When Co(cyclo-CCHCHCHCH)* → Co* + cyclo-CCHCHCHCH* on Co(0001) is calculated with rev-vdW-DF2 (remark: this method missed its lab check; the saddle has no imaginary mode on a rigid slab), the activation barrier relative to the adsorbed reactant is 0.76 eV.
When the elementary step CH₂CHCH* + * → CHCHCH* + H* on TaSi₂(10-12) with Si termination is calculated with RPBE//rev-vdW-DF2, the activation barrier relative to the adsorbed reactant is 0.74 eV.
When the reaction N2* → 2 N* on Rh(211) is calculated with RPBE//rev-vdW-DF2, the activation barrier relative to the adsorbed reactant is 1.70 eV and the TS energy vs. gas-phase reactant is 1.23 eV.
When Pt(CH₂)(CH₃)(a) → Pt(CH₃)(a) + CH₂(a) on the platinum (111) surface is calculated with rev-vdW-DF2 (remark: this method missed its lab check), the activation barrier relative to the adsorbed reactant is 0.75 eV.
We ran r²SCAN+rVV10//rev-vdW-DF2 on the MoCl(a) → Mo(a) + Cl(a) step on a tetragonal MoSi₂(112) slab with Si termination and a pre-existing O adlayer of 12.1 atoms per nm² (1.24 nm² surface supercell) (remark: the same calculation in rev-vdW-DF2 missed its lab check on clean surfaces' barriers; the surface itself rearranges; the layer rearranges into a higher form than its reference, and a lower one may exist; an adsorbed atom has sunk below the surface; the layer has a lower arrangement that the search missed; the saddle has no imaginary mode on a rigid slab; may include a further rebuilding of the surface) and found that its activation barrier relative to the adsorbed reactant is 0.11 eV.
When *CH₃C(C)CH₂ → *CH₃CC + *CH₂ on the Al-terminated (110) facet of Al₃Ta is calculated with optB88-vdW//rev-vdW-DF2 (remark: the same calculation in rev-vdW-DF2 missed its lab check), the activation barrier relative to the adsorbed reactant is 1.21 eV.
We ran optB88-vdW//rev-vdW-DF2 on the elementary step HN(CH₃)₂* + * → N(CH₃)₂* + H* on NiSi₂(111) with Si termination (remark: the same calculation in rev-vdW-DF2 missed its lab check) and found that its activation barrier relative to the adsorbed reactant is 1.03 eV and its TS energy vs. gas-phase reactant is -0.16 eV.
When *CH₂CNCH₂ → *CH₂NC + *CH₂ on the Si-terminated (111) facet of CoSi₂ is calculated with r²SCAN+rVV10//rev-vdW-DF2 (remark: the same calculation in rev-vdW-DF2 missed its lab check), the activation barrier relative to the adsorbed reactant is 0.57 eV.
We ran rev-vdW-DF2 on the decomposition of adsorbed SiI₂OCH(CH₂N(CH₃)₂)(CH₃) to adsorbed SiIOCH(CH₂N(CH₃)₂)(CH₃) and adsorbed I over Ni-terminated δ-Ni₂Si(100) (indexed with b < a < c) (remark: this method missed its lab check) and found that its activation barrier relative to the adsorbed reactant is 0.14 eV.
We ran RPBE//rev-vdW-DF2 on the reaction MoOCl4* → MoCl4* + O* on Mo(110) precovered with 23.2 B per nm² (1.12 nm² cell) (remark: an adsorbed state may be short-lived; an earlier saddle may be higher) and found that its activation barrier relative to the adsorbed reactant is 0.67 eV.
We ran optB88-vdW//rev-vdW-DF2 on the reaction NbBr* → Nb* + Br* on Si-terminated NbSi2(10-12) (remark: the same calculation in rev-vdW-DF2 missed its lab check) and found that its activation barrier relative to the adsorbed reactant is 1.05 eV.
When the reaction Ru(CH3C(CH2)C(CH2)CH2)* → Ru* + CH3C(CH2)C(CH2)CH2* on Ru/Si-terminated CsCl-type RuSi(110) is calculated with rev-vdW-DF2 (remark: this method missed its lab check; a much lower path may exist; DFT didn't follow the whole path), the activation barrier relative to the adsorbed reactant is 2.87 eV.
When CCC* → C2* + C* on Ir(111) is calculated with optB88-vdW//rev-vdW-DF2 (remark: the same calculation in rev-vdW-DF2 missed its lab check), the activation barrier relative to the adsorbed reactant is 1.04 eV.
When the reaction Cu(CH3C(CH2)CH3)* → Cu* + CH3C(CH2)CH3* on Al-terminated θ-CuAl2(001) is calculated with optB88-vdW//rev-vdW-DF2 (remark: the same calculation in rev-vdW-DF2 missed its lab check; the saddle has no imaginary mode on a rigid slab; the saddle is mainly another motion than the bond's breaking), the activation barrier relative to the adsorbed reactant is 0.79 eV.
When the fragmentation of surface-bound Ni(CO)₄ into surface-bound Ni(CO)₃ and CO on NiAl(110) with Al/Ni termination and a pre-existing Ni adlayer of 22.4 atoms nm⁻² (0.94 nm² surface supercell) is calculated with r²SCAN+rVV10//rev-vdW-DF2 (remark: the same calculation in rev-vdW-DF2 missed its lab check on clean surfaces' barriers; the surface itself rearranges; may include the slab's own magnetism; an adsorbed state may be short-lived; it may split as it lands), the activation barrier relative to the adsorbed reactant is 0.15 eV.
We ran RPBE//rev-vdW-DF2 on the reaction CH2C* → CH2* + C* on W(110) and found that its activation barrier relative to the adsorbed reactant is 1.23 eV.
When the reaction RuO(cod)* → RuO* + cod* on Ru(0001) (cod: 1,5-cyclooctadiene) is calculated with RPBE//rev-vdW-DF2 (remark: the saddle has no imaginary mode on a rigid slab; DFT didn't follow the whole path), the activation barrier relative to the adsorbed reactant is 1.92 eV.
We ran optB88-vdW//rev-vdW-DF2 on the reaction (Cp)* → CHCHCHCHCH* on Si-terminated PtSi(011) (axes b < a < c) (remark: the same calculation in rev-vdW-DF2 missed its lab check) and found that its activation barrier relative to the adsorbed reactant is 1.66 eV.
When the reaction HCl* → Cl* + H* on Mo/N-terminated β-Mo2N(001) is calculated with rev-vdW-DF2 (remark: this method missed its lab check), the activation barrier relative to the adsorbed reactant is 0.06 eV and the TS energy vs. gas-phase reactant is -0.38 eV.
When the reaction TiH(N(CH3)2)2Cl* → Ti(N(CH3)2)2Cl* + H* on Al-terminated γ-TiAl(110) is calculated with RPBE//rev-vdW-DF2, the activation barrier relative to the adsorbed reactant is 0.29 eV.
When the elementary step cyclo[CH₂CH₂CHCHCH]* → c-C5H6* + H* on IrAl(110) (Al/Ir termination) is calculated with r²SCAN+rVV10//rev-vdW-DF2 (remark: the same calculation in rev-vdW-DF2 missed its lab check), the activation barrier relative to the adsorbed reactant is 0.74 eV.
When the surface reaction CHOH(a) → CH(a) + OH(a) over Si-terminated IrSi(011) (axes b < a < c) is calculated with r²SCAN+rVV10//rev-vdW-DF2 (remark: the same calculation in rev-vdW-DF2 missed its lab check), the activation barrier relative to the adsorbed reactant is 0.08 eV.
We ran RPBE//rev-vdW-DF2 on CHOH* → HCO* + H* on the Ni/Si-terminated NiSi(010) surface (lattice parameters b < a < c) and found that its activation barrier relative to the adsorbed reactant is 0.70 eV.
When the reaction Ta(NH3)Cp(CO)* → TaCp(CO)* + NH3* on N-terminated ε-TaN(10-11) is calculated with RPBE//rev-vdW-DF2 (remark: the barrier may be far too high, as the path may not begin at the reactant's lowest pose; the top lies below the separated reactants or products), the activation barrier relative to the adsorbed reactant is -0.10 eV.